{"compound": "BaSF6", "space_group": "C2", "method": "PBEsol", "remark": "without LO-TO splitting", "top optical phonon [cm-1]": 719}
{"compound": "Al2PAsO8", "space_group": "Cmmm", "system": "on the lattice of Al2PSbO8", "method": "r²SCAN+D3(BJ)", "remark": "without LO-TO splitting", "top optical phonon [cm-1]": 824}
{"compound": "Ni2Co", "space_group": "I4/mmm", "system": "biaxial ε∥ = +0.5%, (001) plane", "method": "PBEsol", "remark": "without LO-TO splitting", "top optical phonon [cm-1]": 288}
{"compound": "ZnPb2Cd2Se5", "space_group": "R3m", "system": "cell parameters taken from Cd2Hg2ZnSe5", "method": "r²SCAN", "remark": "without LO-TO splitting", "top optical phonon [cm-1]": 245}
{"compound": "NiFeO3", "space_group": "R-3", "method": "PBEsol", "remark": "doubtful; without LO-TO splitting", "top optical phonon [cm-1]": 619}
{"compound": "Ni2In3", "space_group": "P-3m1", "system": "-1.6% uniaxial strain along [11-20]", "method": "MACE-MPA-0 (machine-learned potential)", "remark": "without LO-TO splitting", "top optical phonon [cm-1]": 190}
{"compound": "Ir4Bi4Se3S", "space_group": "R3", "method": "PBEsol", "remark": "without LO-TO splitting", "top optical phonon [cm-1]": 301}
{"compound": "WC-type TaC", "space_group": "P-6m2", "system": "+1.12% shear strain between [11-20] and [1-100]", "method": "r²SCAN", "remark": "without LO-TO splitting", "top optical phonon [cm-1]": 503}
{"compound": "AuRb2Cl", "space_group": "R-3m", "method": "SevenNet-0+D3(BJ) (machine-learned potential)", "remark": "doubtful: it relaxed to a cell whose proportions differ from the given one's by over 8%; without LO-TO splitting", "top optical phonon [cm-1]": 113}
{"compound": "Ni2PtY3", "space_group": "P4/mmm", "method": "HSE03", "remark": "without LO-TO splitting", "top optical phonon [cm-1]": 178}
{"compound": "BeCdSSe", "space_group": "Pmn2_1", "method": "r²SCAN", "remark": "without LO-TO splitting", "top optical phonon [cm-1]": 566}
{"compound": "aluminum monosulfide", "space_group": "P6_3/mmc", "system": "at 1.5 GPa", "method": "r²SCAN+D3(BJ)", "remark": "without LO-TO splitting", "top optical phonon [cm-1]": 515}